Simulation summary

Compound	System	Theory	Remark	¹⁷O quadrupole coupling C_Q (eQV_zz/h) [MHz]	Asymmetry parameter η of the electric field gradient tensor
amorphous InGaZnO4 quenched at 3 K/ps	O atom (bonded to 2 In, 1 Ga and 1 Zn; 3.58 Å from the defect) at interstitial H (charge -1; as a hydroxyl; nearest metals Ga at 2.2 Å, In at 2.5 Å, Zn at 2.6 Å, Ga at 2.7 Å and Ga at 2.8 Å)	r²SCAN	such values missed their lab check; a learned potential made the glass; it may ionize in a larger cell; metals trap two of the electrons, and in HSE06 such forms are almost never as stable as charge +1; includes a lasting rearrangement of the glass	4.41	0.07